Simulation summary

[r²SCAN] Ga2Al3As5 [No. 160]: hole mass (harmonic mean over directions) = 0.206 m_e
[DFT-LDA] LuYAl2O6 [Imm2]: electron effective mass = 0.77 electron masses
[EAM (force field)] FeNi [No. 166]: energy relative to the CsCl type structure = -4.94 meV/atom
[GGA-PBE] PbSiO4 [No. 82] (remark: doubtful): hole mass (harmonic mean over directions) = 4.521 m_e